Computed values

Formula  Space group  Case  Theory  Remark  Result
NaKF2  R-3m, No. 166  +6.75% shear strain between [11-20] and [0001]  CHGNet 0.3.0 (machine-learned potential)  -  energy relative to the unstrained cell 4.498 meV/atom; shear stress 1.281 GPa
Sn2Cu3Ni3  R-3m, No. 166  -  r2SCAN meta-GGA  doubtful: it includes the strain energy of another functional's geometry  formation energy 0.0 eV/atom
CoMgO2  R-3m, No. 166  at 4 GPa  r2SCAN meta-GGA  -  largest spin moment on one atom 2.564 μB
TiSi2O6  C222, No. 21  at 6 GPa  DFT (PBEsol)  -  computed band gap 4.4 eV